formula & functional & lowest zone-center optical phonon frequency (negative if imaginary) [cm^-1] & lattice thermal conductivity at 300 K, averaged over x, y and z [W/(m·K)] & phonon thermal conductivity perpendicular to the c-axis at 300 K [W/(m·K)] & c-axis component of the lattice thermal conductivity tensor at 300 K [W/(m·K)] & directionally averaged lattice thermal conductivity at 300 K without isotope scattering [W/(m·K)] \\
\hline
NiAs-type MgSe & r²SCAN & 126.1 & 4.981 & 4.363 & 6.216 & 5.151 \\